Simulation summary

| Crystal | Case | Functional | Intrinsic atomic orbital partial charge on the central germanium atom [e] | Leaving Ge atom charge (IAO) [e] |
|---|---|---|---|---|
| the second intermediate in the aqueous cleavage of the Ge-Ge bond of Ge(GeH3)(OH)2-GeH3 (a cluster model of germanium) by OH⁻ | 6 further explicit waters, etchant at 1 mol/L, associative path; at this point: with the bond broken and a new group on the center | ωB97M-V/SMD//B3LYP-D4 | 1.33 | -0.40 |